- ordered Mg0.5Hg0.5Se0.5Te0.5 (space group No. 160): PBE+D3(BJ) (remark: without LO-TO splitting) highest-frequency Γ mode without LO–TO splitting 262 cm-1
- LaScO3 (space group P3m1): GGA-PBEsol (remark: without LO-TO splitting) highest-frequency Γ mode without LO–TO splitting 576 cm-1